Calculated properties

r2SCAN meta-GGA run on Rb2GeClBr3 in Immm, in the Cs2GeClBr3 lattice finished: calculated energy gap = 1.5 eV
HSE06 hybrid DFT run on NaBaZnSb (sodium barium zinc antimonide) in F-43m, in the NaBaHgSb lattice finished: Poisson's ratio (Voigt–Reuss–Hill average) = 0.293, isotropic aggregate VP = 2.865 km s⁻¹, aggregate shear-wave velocity VS = 1.550 km s⁻¹, Debye temperature from elastic wave velocities = 160.8 K